Calculated properties

Within r2SCAN+rVV10//rev-vdW-DF2, HCOOH(ads) → COOH(ads) + H(ads) on the Ru(10-11) surface (remark: the same calculation in rev-vdW-DF2 missed its lab check) is found to have an activation energy from the adsorbed reactant of 0.06 eV and a transition-state energy referenced to the vapour-phase reactant of -1.30 eV.
Within rev-vdW-DF2, the reaction Mo(CH3NCH2)(N(CH3)2)* → Mo(N(CH3)2)* + CH3NCH2* on Mo(111) (remark: this method missed its lab check) is found to have an activation energy from the adsorbed reactant of 0.63 eV.